{"compound": "low-cristobalite SiO2(101) carrying 4.9 single (Q³) SiOH groups per 100 Å²", "system": "reaction O-SiMe(OMe)2* + H2O → O-SiMe(OH)(OMe)* + MeOH (co-reactant's ligand exchange; following O-H* + SiMe(OMe)3 → O-SiMe(OMe)2* + MeOH; the grafted Si is bonded to one O of the surface), computational cell spanning 1.63 nm^2", "method": "r²SCAN+rVV10", "TS bond length of the new Si-O bond [Å]": 1.80, "H-O distance at the transition state (a bond that the reaction forms, shorter of two) [Å]": 1.25, "H-O distance at the transition state (a bond that the reaction forms, longer of two) [Å]": 1.40, "transition-state O-H bond length, shorter of the two bonds broken [Å]": 1.06, "transition-state O-H bond length, longer of the two bonds broken [Å]": 1.17, "TS bond length of the scissile Si-O bond [Å]": 1.95}